rev-vdW-DF2 run on β-Si3N4(0001) with 6.0 NH2 and 6.0 NH per nm², band of the Si-N stretch of NH2 bonded to Si (mixed with the motion of the slab's own bonds; rock of NH2 bonded to Si; 5 modes per cell) at the reacting site after the step N-H* + HfI4 → N-HfI3* + HI, 1.5 nm² cell (remark: not checked against measurements; the product may have lower forms) finished: integrated IR absorption intensity per cell, polarised along the surface normal = 130 km/mol
DFT (PBEsol) run on amorphous InGaZnO4 with 6.9 OH per nm², band of the symmetric C-H stretch of CH3 bonded to Al (one mode per cell) at the reacting site before the step O-AlMe(OiPr)* + H2O → O-Al(OH)(OiPr)* + CH4 (earlier: AlMe2(OiPr) monomer binds at O-H and loses Me as CH4), 1.2 nm² cell (remark: not checked against measurements; one small patch, and a learned potential made the glass; rough, from few k-points) finished: absolute IR intensity A per cell (E ∥ surface, both directions summed) = 0.2 km/mol
DFT (PBEsol) run on Ru(0001) (clean), band of the skeletal bend at C bonded to O, two Ru and W (the 2nd highest in wavenumber of 3 such; one mode per cell) at the reacting site before the step W(CO)5* → W(CO)4* + CO* (earlier: W(CO)6 dissociates at its bond to CO), in-plane cell area of 1.0 nm² (remark: not checked against measurements) finished: integrated IR absorption intensity per cell, polarised along the surface normal = 0.7 km/mol
rev-vdW-DF2 run on α-cristobalite SiO2(101) slab bearing 4.9 single silanols (≡Si-OH) per square nanometer of surface, band of the bend of OH bonded to Si (the higher in wavenumber of 2 such; one mode per cell) at the reacting site before the step Zn-O-H* + Hf(NMe2)4 → Zn-O-Hf(NMe2)3* + HNMe2 (earlier: ZnMe2 binds at O-H and loses Me as CH4, then H2O replaces the grafted group's Me with OH, releasing CH4), in-plane cell area of 1.6 nm² (remark: not checked against measurements) finished: integrated IR absorption intensity per cell, polarised along the surface normal = 15 km/mol